Crystal; Symmetry; System; Method; Calculated smallest direct gap [eV]; Energy relative to the unstrained cell [meV/atom]; Uniaxial stress, positive in tension [GPa]
AlAu₃O₆; C2/m; -0.5% uniaxial strain parallel to [010]; HSE06; 2.728; 0.262; -1.259